crystal & space group & case & functional & remark & result \\
\hline
Sc2Ge2Te5 & P-3m1 & +2.4% biaxial strain in the (0001) plane, other dimensions held & rev-vdW-DF2 & - & mean distance to the nearest neighbour 2.947 Å; shortest distance from Sc to its first shell of neighbours 2.865 Å; longest distance from Sc to its first shell of neighbours 3.103 Å \\
FeI$_3$O$_9$ & P6$_3$ & +2.4% uniaxial strain along [0001], other dimensions held & GGA-PBE & not the ground state & mean distance to the nearest neighbour 1.851 Å; shortest distance from O to its first shell of neighbours 1.800 Å; longest distance from O to its first shell of neighbours 2.044 Å \\
ordered Hg$_{0.5}$Zn$_{0.5}$S & P3m1 & +1% biaxial strain in the (10-10) plane, other dimensions held & GGA-PBEsol & - & mean distance to the nearest neighbour 2.394 Å; shortest distance from Hg to its first shell of neighbours 2.527 Å; longest distance from Hg to its first shell of neighbours 2.534 Å \\
ZnSiN2 & R3m & on the lattice of ZnGeN2 & DFT-LDA & - & mean distance to the nearest neighbour 1.806 Å; mean distance from the Si site to its 4 nearest neighbours 1.862 Å \\
Ti3SnSe8 & - & sheet, +2% biaxial strain in its plane & GGA-PBEsol & - & mean distance to the nearest neighbour 2.574 Å; height between the outermost atoms 3.051 Å; shortest distance from Ti to its first shell of neighbours 2.560 Å; longest distance from Ti to its first shell of neighbours 2.576 Å \\
SnCrTe$_3$ & - & sheet & GGA-PBEsol & - & mean distance to the nearest neighbour 2.737 Å; height between the outermost atoms 3.429 Å; lattice constant a 6.961 Å; mean distance from the Sn site to its 4 nearest neighbours 2.775 Å \\
Sn$_2$C$_3$Si$_3$ & Cm & +2.25% uniaxial strain along [001], other dimensions held & r²SCAN & - & mean distance to the nearest neighbour 1.925 Å; shortest distance from C to its first shell of neighbours 1.543 Å; longest distance from C to its first shell of neighbours 2.255 Å \\
ZrW$_3$Si$_4$ & Cmc2$_1$ & on the lattice of ZrTi3Si4 & r²SCAN & - & mean distance to the nearest neighbour 2.491 Å; mean distance from the W site to its 7 nearest neighbours 2.671 Å \\
SnRuSr$_{2}$O$_{6}$ & I4/m & uniaxially strained by +1% along [001], zero transverse strain & GGA-PBEsol & - & mean distance to the nearest neighbour 2.113 Å; shortest distance from Sn to its first shell of neighbours 2.051 Å; longest distance from Sn to its first shell of neighbours 2.095 Å \\
CoNi$_3$Si$_8$ & C2/m & +1.2% shear strain between [010] and [100] & GGA-PBE & - & mean distance to the nearest neighbour 2.323 Å; shortest distance from Ni to its first shell of neighbours 2.326 Å; longest distance from Ni to its first shell of neighbours 2.367 Å \\
V$_2$CO & R-3m & -4.5% biaxial strain in the (0001) plane, other dimensions held & GGA-PBEsol & - & mean distance to the nearest neighbour 1.975 Å; shortest distance from O to its first shell of neighbours 2.122 Å; longest distance from O to its first shell of neighbours 2.122 Å \\
L12 MnZn3 & Pm-3m & on the lattice of VZn3 & GGA-PBE & - & mean distance to the nearest neighbour 2.700 Å; mean distance from the Mn site to its 12 nearest neighbours 2.700 Å \\